[r2SCAN with HSE06 band edges] ZnInGaO4 (R3m), interstitial Fe (remark: a lower state may be missing; the guest may have taken a host atom's site; an unsure finite-size correction; such peaks were too low in GaN): free-to-bound emission peak (radiative hole capture, initial q = +2) = 0.71 eV
[r2SCAN+rVV10 with HSE06 band edges] cristobalite-like germanium diselenide (I4̄2d), vanadium substituting for Ge (remark: such peaks were too low in GaN; this method missed its lab check on levels): free-to-bound emission peak (radiative hole capture, initial q = -1) = 1.08 eV
[r2SCAN with HSE06 band edges] cubic Y2O3 (Ia-3), interstitial W (remark: a lower state may be missing; an unsure finite-size correction; a charge may not be stable; such peaks were too low in GaN): free-to-bound emission peak (radiative hole capture, initial q = +2) = 2.27 eV
[r2SCAN+rVV10 with HSE06 band edges] molybdenite (molybdenum disulfide) (P6₃/mmc), B substituting for Mo (remark: such peaks were too low in GaN; this method missed its lab check on levels): PL band maximum ħω_max for radiative capture of a CBM electron in charge state 0 = 1.01 eV
[r2SCAN with HSE06 band edges] A-type lanthanum oxide, Pb substituting for La (remark: such peaks were too low in GaN; this method missed its lab check on levels): PL band maximum ħω_max for radiative capture of a CBM electron in charge state +1 = 1.65 eV
[r2SCAN with HSE06 band edges] zinc-blende boron arsenide, La substituting for B (remark: not converged with the cell's size; such peaks were too low in GaN): PL band maximum ħω_max for radiative capture of a CBM electron in charge state +1 = 1.24 eV
[r2SCAN with HSE06 band edges] CuAu-ordered Ga₀.₅Al₀.₅As, Fe substituting for Ga, atomically ordered alloy (remark: such peaks were too low in GaN; this method missed its lab check on levels): PL band maximum ħω_max for radiative capture of a CBM electron in charge state 0 = 0.82 eV
[r2SCAN with HSE06 band edges] sinoite (disilicon dinitride oxide), F substituting for N (remark: such peaks were too low in GaN): PL band maximum ħω_max for radiative capture of a CBM electron in charge state +2 = 1.23 eV